First-principles data

Q: What does DFT (r2SCAN) give for a dilute solid solution of zinc in alpha-zirconium monosilicide?
A: The ΔH$_{sol}$(Zn on Si site) is -0.35 eV, the solution energy of Zn on the Si site at saturation is -0.15 eV, the change in supercell volume on replacing one silicon atom with zinc is 2.5 Å^3 and the Zn_Si–vacancy binding energy is -0.49 eV.

Q: What does DFT (r2SCAN) give for a dilute solid solution of zinc in MoSi (P4/nmm, no. 129)?
A: The ΔH$_{sol}$(Zn on Si site) is 0.82 eV, the solution energy of Zn on the Si site at saturation is 0.82 eV and the change in supercell volume on replacing one silicon atom with zinc is 1.7 Å^3.